Formula	Space group	System	Method	Average volume per atom [Å³/atom]
HfZrO4	Pm	(3+3) SL	PET-OMat-S+D3(BJ) (machine-learned potential)	11.3